Calculated properties

Crystal & Space group & Case & Theory & Result \\
\hline
hexagonal Co$_6$NiPt & P$\bar{6}$m2 & +0.8% uniaxial strain along [0001] & GGA-PBEsol & unit-cell edge length a 5.022 Å; cell length c 4.064 Å; mass density 11.37 g cm⁻³; average nearest-neighbor distance 2.452 Å; shortest Pt–X distance (X in the first shell) 2.511 Å; first-shell Pt bond distance (max.) 2.536 Å \\
monoclinic NiSi$_4$TiZr$_2$ & Pm & - & PET-OMat-S (machine-learned potential) & lowest optical phonon frequency at Γ (imaginary shown as negative) 101.8 cm^-1 \\
L10 titanium monoaluminide & - & - & SCAN & DOS within ~0.2 eV of E$_F$ 0.759 states/eV per atom; Fermi-surface average of v$_F$ 4.198 10⁵ m/s; energy relative to the CuPt-type phase -226.7 meV per atom \\
tetragonal Co$_4$Ge$_6$Mg & I$\bar{4}$2m & - & GGA-PBE & heat of formation -0.3 eV/atom \\